First-principles data

Calculations on trigonal Cr1 F6 In1 Sn1 in No. 156 with r2SCAN+U+rVV10 and HSE06 yield a centre of the most intense infrared absorption band of 514 cm^-1, a highest infrared intensity among the vibrational modes of 1232 km/mol, a ΣI_IR of 3122 km/mol and a highest polar longitudinal optical phonon frequency of 591 cm^-1. Calculations on cubic As1 Te1 in No. 225 with PBEsol with spin–orbit coupling yield an electron-phonon coupling strength of 0.92, a partial λ of the lowest three phonon branches relative to λ_tot of 46 %, a superconducting T_c of 6.7 K, a T_c^aniso of 6.8 K, a T_c^McMillan of 6.7 K and a superconducting transition temperature from the Allen–Dynes formula of 7.0 K. With HSE06 with spin–orbit coupling, we obtain for holes in ZnBeSe2 in P-4m2 a Seebeck coefficient S at T = 600 K and doping concentration 1e+18 cm⁻³ of 565 uV/K, a Seebeck coefficient S at T = 600 K and doping concentration 1e+19 cm⁻³ of 372 uV/K, a Seebeck coefficient S at T = 600 K and doping concentration 1e+20 cm⁻³ of 204 uV/K and a Seebeck coefficient S at T = 600 K and doping concentration 1e+21 cm⁻³ of 85 uV/K. Calculations on cubic As4 Th3 in No. 220 with r2SCAN+rVV10 and r2SCAN (remark: signs depend on the cell's orientation) yield a piezoelectric coefficient d14 of -7.5 pC/N.